| Formula | Symmetry | Case | Functional | Remark | Result |
|---|---|---|---|---|---|
| O solute at the Σ3 (112)[1-10] STGB in fcc Rh | - | one solute atom per 0.71 nm² | RPBE | the same calculation in r2SCAN missed its lab check | segregation energy at the most stable site, relative to an interstitial site in bulk Rh (negative = favorable segregation) -0.90 eV |
| fluorinated (-111) surface of monoclinic ZrO2 with 18.0 F atoms per nm² | - | reaction Zr* + 4 F* + 3 Si(CH3)3(OCH3)(g) → Zr vacancy + ZrF(OCH3)3(g) + 3 SiF(CH3)3(g) at a top Zr atom (originally bonded to already come out onto the surface, 6.4 Å from its site, and has 6 F), in a rebuilt form of the surface, 1.33 nm² cell | r²SCAN+rVV10 | this method missed its lab check on which materials etch; the surface has many rebuilt forms, and lower ones may exist; the surface is metastable, as it has a lower form | overall reaction energy per removed atom 2.25 eV |
| bare Mo(110) | - | reaction W(CO)5* → W(CO)4* + CO* (further dissociation; following W(CO)6 → W(CO)5* + CO*; the grafted W is bonded to four Mo of the surface), 1.12 nm² cell | r²SCAN+rVV10 | the initial surface has a lower form | change in the calculated reaction energy on including ZPE -0.03 eV |
| aqueous reaction SiF2NH(SiH2NH)2 (ring cluster model of silicon nitride) + OH⁻ with Si–N cleavage at SiF2-NH | - | 3 further explicit waters, etchant at 1 mol/L, associative path | LC-ωPBE-D3(BJ)/SMD//B3LYP-D4 | this method missed its lab check; in ωB97M-V/SMD it lies below a neighboring minimum, so is no barrier from that side | Gibbs energy ΔG at 25 °C of transition state 3 (silicon–nitrogen bond cleavage accompanied by hydrogen transfer) referenced to infinitely separated reactants 7.6 kJ/mol |
| (110) facet of RhAl, Al/Rh-terminated, with adsorbed C2H5 | - | 1.01 nm² cell | rev-vdW-DF2 | not checked against measurements | mean formation energy per adsorbate at 1.0 per nm², against CH4(g) and H2(g) 1.27 eV; mean formation energy per adsorbate at 3.0 per nm², against CH4(g) and H2(g) 1.25 eV; mean formation energy per adsorbate at 4.0 per nm², against CH4(g) and H2(g) 1.23 eV; mean formation energy per adsorbate at 4.9 per nm², against CH4(g) and H2(g) 1.26 eV; mean formation energy per adsorbate at 5.9 per nm², against CH4(g) and H2(g) 1.31 eV; mean formation energy per adsorbate at 6.9 per nm², against CH4(g) and H2(g) 1.53 eV |
| SiO2 on 3C-SiC(001) | - | Si atom (bonded to 4 C at 1.88 to 1.89 Å; 7.2 Å into the 3C-SiC from the interface) in a stack | hybrid DFT (HSE06) | one small model of the interface | ground-state intrinsic atomic orbital (IAO) charge on the silicon atom 1.05 e |
| Hf0.5Zr0.5O2:Ge (Pca2₁, Ge on 6.25% of cation sites) | - | (111) film at +2% biaxial strain, one quasi-random Hf15Zr15Ge2O64 cell, single domain, axis 1 the long one and 3 along the polarization as counted from fluorite | DFT-LDA | not checked against measurements | 31 component of the piezoelectric stress tensor e -2.54 C/m2; 32 component of the piezoelectric stress tensor e -2.06 C/m2; 15 component of the piezoelectric stress tensor e -0.44 C/m2; 24 component of the piezoelectric stress tensor e 0.87 C/m2 |
| gaseous ScCp | - | name: (cyclopentadienyl)scandium | r²SCAN-D4//ωB97X-D3(BJ) | not checked against measurements | VIE 5.54 eV; IP_ad 5.50 eV; VEA 0.49 eV; EA_adiab 0.53 eV; anion vertical detachment energy 0.56 eV |
| hydroxylated α-cristobalite SiO2(101) (single silanols, 4.9 OH/nm²) | - | surface O atom (bonded to H and Si, and to Mg of the adsorbate; level with the adsorbate-free surface's top heavy atom) beside the adsorbed product of the step O-Mg(C5H5)* + H2O → O-Mg(OH)* + CpH (earlier: MgCp2 binds at O-H and loses Cp as CpH), coverage 0.61 per nm² | r²SCAN+rVV10 | the product may have lower forms | bond distance R(O–H) 0.97 Å; bond distance R(O–Si) 1.67 Å; substrate–adsorbate bond distance d(O–Mg) 2.08 Å |
| Mo/N-terminated β-Mo2N(001) with adsorbed MoO(HCl)N | - | - | rev-vdW-DF2 | some starts fell apart, so it may be short-lived | molybdenum–oxygen bond length in the adsorbate 1.83 Å |
| Ru(0001)-p(2×2)-O (θ = 1/4, hcp sites) | - | C atom (bonded to 2 H and 2 C; one of 2 alike) of intact adsorbed BuOH, coverage 0.99 per nm² | r²SCAN ΔSCF on r²SCAN+rVV10 geometries | its lab check passed, but had no case like this; the hole is probably overscreened in this small cell | BE(C 1s) relative to the Fermi edge with single-line experimental calibration 284.60 eV |
| As2Se3 | C2/m, no. 12 | Ta interstitial (Ta(i)) | r²SCAN+rVV10 | the guest may have taken a host atom's site | tantalum Bader net charge at a total defect charge of +3 1.85 e |